First-principles data

| crystal | case | theory | remark | segregation energy from a substitutional site in bulk Al3Sc (negative if bound) [eV] |
|---|---|---|---|---|
| P substituting for Al at the Σ5 (210)[001] symmetric tilt grain boundary in L12 Al3Sc | substituting for Al 2.9 Å from the boundary plane, one solute atom per 1.12 nm² | DFT-r2SCAN | not checked against measurements | -0.13 |